Calculated properties

At the r2SCAN, at 300 K with vibrations level, ZrZnGa2 (P4/mmm) shows a r2SCAN volume at 300 K including vibrational effects of 16.73 Å³ per atom.
According to r2SCAN, at 300 K with vibrations, Cu2BeSnS4 (I-42m) has a r2SCAN volume at 300 K including vibrational effects of 18.54 Å³ per atom.
At the r2SCAN, at 300 K with vibrations level, tetragonal strontium tungstate shows a r2SCAN volume at 300 K including vibrational effects of 14.87 Å³ per atom.
At the r2SCAN, at 300 K with vibrations level, Zr5Sn3N (P63/mcm) shows a r2SCAN volume at 300 K including vibrational effects of 20.06 Å³ per atom.
According to r2SCAN, at 300 K with vibrations, GaTi3N2 (P63/mmc) has a r2SCAN volume at 300 K including vibrational effects of 11.88 Å³ per atom.
At the r2SCAN, at 300 K with vibrations level, GaAl2P3 (Cc) shows a r2SCAN volume at 300 K including vibrational effects of 20.60 Å³ per atom.
At the r2SCAN, at 300 K with vibrations level, Zr3AlN (Cmcm) shows a r2SCAN volume at 300 K including vibrational effects of 17.63 Å³ per atom.
At the r2SCAN+rVV10, at 300 K with vibrations level, HgGaSbTe (R3m) shows a r2SCAN volume at 300 K including vibrational effects of 31.53 Å³ per atom.